Calculated properties

crystal; symmetry; system; functional; remark; result; observed
Hf2Zr2CN3; Imm2; neutral N vacancy (site 1 of 3), 32-atom cell; DFT (PBEsol); -; average DOS within approximately ±0.4 eV of the Fermi level 0.296 states/eV per atom; -
PdS2; -; neutral Pd vacancy in a sheet, 24-atom cell; DFT (r2SCAN); -; work function φ 5.63 eV; -
orthorhombic ordered Sn₀.₅Ge₀.₅O₂; Cmmm; neutral vacancy on the Ge sublattice (V_Ge), 24-atom cell; PBEsol+D3(BJ); -; "total spin moment per cell 3.938 μB; largest atomic spin magnetic moment 0.472 μB"; -
rhombohedral ordered GaSe₀.₅S₀.₅; R3m; 2D sheet, 1 layer; PBE+D3(BJ); doubtful; ionization energy 5.90 eV; -
fcc Co; -; -; DFT (r2SCAN); -; magnetization M 1.82 μ_B/atom; saturation moment per atom 1.7 μB (close-packed cubic)
(10-10)-oriented trigonal Cu1 Ni1 Sb2 surface; P-3m1; 3.5 Å film; DFT (PBEsol); -; work function φ 4.79 eV; -
tetragonal Ba2 O9 Sr1 Ti3; P4mm; neutral vacancy on the Ba sublattice (V_Ba) (site 1 of 2), 30-atom cell, from the pure elements; AM05; doubtful: it includes the strain energy of another functional's geometry; formation enthalpy 9.16 eV; -
tetragonal Bi1 In2 Sb1; P4mm; -; PET-OMat-S (machine-learned potential); doubtful: it includes the strain energy of another functional's geometry; heat of formation 0.04 eV atom⁻¹; -